DFT results

formula, case, functional, remark, log10 of the gas pressure in bar (25 °C), log10 of the gas pressure in bar (100 °C), log10 of the gas pressure in bar (400 °C)
additional F atom in a-Ta50Si20N30, "mean across supercells, equilibrium occupancy θ = 0.5 at the most stable site, ideal F2 gas", PBEsol on rescaled r2SCAN geometries, "not checked against measurements; a most stable site has a host atom moved to another place, and a lower one may have been missed; the glass itself settled at a site, which makes this unsure; a learned potential made the glass", -98.2, -76.7, -38.9